Q: What does PBEsol on r2SCAN geometries give for the recoil ejection of HfCl from the surface of aminated monoclinic HfO2(001), with 3.8 bridging NH2 and 3.8 bridging OH per nm², then modified (NH2 replaced by Cl: 3.8 per nm²) (kick along the outward normal to the group HfCl as a whole with ligands that it shared with its neighbours, which has 5 Hf-O and 1 Cl-Hf bonds to the surface and whose Hf lies 2.26 Å below the highest atom, 1.06 nm² cell at 0 K) (remark: not checked against measurements)?
A: The neutral HfCl removal energy at frozen geometry is 19.89 eV.

Q: What does r2SCAN+rVV10 on r2SCAN geometries give for the recoil ejection of SiHF2 from the surface of H-passivated Si(110) (initially one H per top-layer Si) with HF added at a coverage of 1.6 nm⁻² (kick along the outward normal to the group SiHF2 as a whole, which has 1 Si-Si bond to the surface and whose Si lies 0.91 Å below the highest atom, 1.25 nm² cell at 0 K) (remark: the same calculation in r2SCAN missed its lab check on differences between elements' cohesive energies)?
A: The neutral SiHF2 removal energy at frozen geometry is 3.15 eV.

Task: estimate the PBEsol on r2SCAN geometries result for the recoil ejection of Mo from the surface of initially bare Mo(110), then modified (added S: 3.6 per nm²) (kick along the outward normal to the Mo atom, which has 10 Mo-Mo and 1 Mo-S bonds to the surface and lies 1.68 Å below the highest atom, 0.84 nm² cell at 0 K) (remark: the same calculation in r2SCAN missed its lab check on differences between elements' cohesive energies).
Answer: neutral Mo removal energy at frozen geometry 9.07 eV